Simulation summary

PBEsol gives HfAl [P4/mmm, #123] a volume of 18.5 Å³/atom.
CHGNet 0.3.0 (machine-learned potential) gives WMoGeSi$_3$ [Amm2, #38] a volume of 14.1 Å³/atom.